1. gas-phase ligand exchange Ni(tmeda)Cl2 + Al(C2H5)3 → Ni(tmeda)(C2H5)Cl + Al(C2H5)2Cl, tmeda: tetramethylethylenediamine: ωB97X-D3(BJ) (remark: a ground state's spin is unsure) d(Ni–C) of the new bond in the first product 1.99 angstrom, Mayer bond order of the new Ni-C bond in the first product 0.94, q_Ni (Hirshfeld, product 1) 0.24 e